## Ir1 Mo1 Ta2 in No. 225
r2SCAN results
B_0: 271 GPa

## Cr1 F5 Mn1 in No. 15
r2SCAN+U results
B_0: 87 GPa

## Ba3 Lu2 O6 in No. 139
r2SCAN results
E_form: -3.26 eV atom⁻¹

## fluoranil (C6O2F4) in No. 14
r2SCAN+rVV10 results
crystallographic density D_x: 2.17 g cm⁻³
energy relative to the most stable decomposition products: 407 meV atom⁻¹
atomisation energy per atom: 5.41 eV atom⁻¹

## magnesium metaborate (MgB2O4) in No. 60
diffusion Monte Carlo on cohesion (with LDA's fixed nodes, against r2SCAN) results
DMC correction to E_coh: -0.04 eV atom⁻¹

## Zr2PbC MAX phase
r2SCAN results
total magnetic moment per atom: 0.00 μ_B/atom

## Fe1 Li2 O4 Ti1 in No. 8
r2SCAN results
total magnetic moment per atom: 0.00 μ_B/atom

## Cs2CoSe2 in Ibam
PBEsol+DMFT at 600 K with a fixed double counting, paramagnetic results
paramagnetic DMFT band gap: 0.3 eV
largest instantaneous local magnetic moment along one axis from DMFT: 2.37 μ_B
largest PM-state long-lived site magnetic moment along one axis calculated with DMFT: 2.27 μ_B

## In2 O6 Sn1 Zn1 in No. 146
AMSET (on r2SCAN's bands) results
electron mobility (μ_e) of the cell's absorber: 276.8 cm²/(V s)
μ_p in the cell: 3.9 cm²/(V s)

## Al3 C5 Zr3 in No. 194
r2SCAN results
crystallographic density D_x: 5.13 g cm⁻³
energy relative to the most stable decomposition products: -3 meV atom⁻¹
atomisation energy per atom: 6.68 eV atom⁻¹
density of states at the Fermi level: 0.08 per eV per atom
observed: density 5.02 g/cm³ (ceramic)

## Zr7Ir3 in P63mc
r2SCAN results
atomic volume: 21.2 Å³/atom

## Al1 Ge1 P1(11-22) surface in No. 156
r2SCAN results
surface energy per unit area: 1.08 J m⁻²

## S3 Te1 Tl2 in No. 62
r2SCAN+rVV10 results
total magnetic moment per atom: 0.00 μ_B/atom

## N2 Sc1 Ta1 in No. 194
r2SCAN results
crystallographic density D_x: 9.83 g cm⁻³
energy relative to the most stable decomposition products: -77 meV atom⁻¹
atomisation energy per atom: 7.26 eV atom⁻¹
density of states at the Fermi level: 0.01 per eV per atom

## cubic indium(III) nitride
derived from the RPA on a second structure type (on r2SCAN's orbitals) results
absolute RPA energy difference from the rock-salt structure: 136 meV atom⁻¹

## Nb1 P1 Zr1(210) surface in No. 62
r2SCAN results
surface energy per unit area: 2.00 J m⁻²